HSE12s gives the (10-10) face of hexagonal MnTaGe (P-62m) (11.1 Å film) (remark: doubtful: the result may owe much to the strain of another method's geometry) a magnetization M of 0.95 μ_B/atom.

r2SCAN meta-GGA gives tetragonal V2TiTaSi2 (P4mm) a density of states within about 0.4 eV of the Fermi energy of 0.455 states/eV per atom.

DFT (PBEsol) gives Ru2Al3 (I4/mmm) a computed energy gap of 0.00 eV.

r2SCAN meta-GGA predicts that a neutral C vacancy (next to 3 Nb and 3 V) in Nb4VC2N3 (P3m1) (40-atom cell, from the pure elements) has an E_form of 1.62 eV.

HISS predicts that the (11-20) face of trigonal Sn2SrTe3 (P-3m1) (9.0 Å film) has an electron affinity of 2.94 eV.

PBEsol+DMFT predicts that orthorhombic PdMn2Sc3Ge3 (Amm2) (remark: not the ground state) has a largest long-lived d-shell local moment in the paramagnetic state of 2.564 μ_B and a largest instantaneous d-shell magnetic moment of 3.007 μ_B.

PET-OMAD-S (machine-learned potential) predicts that monoclinic Zn2Sn2PBiSb2 (C2) has a heat of formation of -0.01 eV per atom.

HSE06 hybrid DFT predicts that the (10-10) face of hexagonal AlCo3Nb2 (P63/mmc) (8.4 Å film) has a WF of 4.29 eV.

SCAN+rVV10 predicts that the (11-20) face of hexagonal GaCuZr (P-6m2) (10.4 Å film) has a density of states within about 0.2 eV of the Fermi energy of 0.625 states/eV per atom.

HSE06 hybrid DFT gives the (100) face of triclinic TiMgO3 (P-1) (15.1 Å film) an electron affinity of 1.29 eV.

DFT (PBEsol) gives the (110) face of monoclinic GaAuCa (C2/m) (7.8 Å film) a density of states within about 0.2 eV of the Fermi energy of 0.709 states/eV per atom.

PET-OMat-S (machine-learned potential) gives Ag4In4Te3Se5 (P1) a mean atomic volume of 31.2 Å3/atom.

optPBE-vdW gives tetragonal Co6BaAs4 (I4/mmm) a density of states within about 0.4 eV of the Fermi energy of 0.768 states/eV per atom.

HLE16 gives the (11-20) face of trigonal Al3InAs4 (P3m1) (8.2 Å film) a VBM depth below vacuum of 6.59 eV.

DFT (PBEsol) gives Al substituting for Si (site 1 of 2) in PtPdSi2 (P21/m) (under -2% of biaxial strain in the (100) plane (on the ordered crystal's own axes), 6.25% Al) a lattice parameter a of 5.674 Å, a b-axis length of 3.480 Å, a lattice parameter c of 5.864 Å, an average distance from the impurity site to the 8 nearest atoms of 2.605 Å and an atomic volume change ΔΩ/Ω0 of 0.079 %.

r2SCAN meta-GGA predicts that Sb_Pb in hexagonal PbRbAs (P63mc) (1 in 8) has a computed max. energy gap near EF of 0.277 eV and a computed E_LUMO − E_HOMO of 0.000 eV.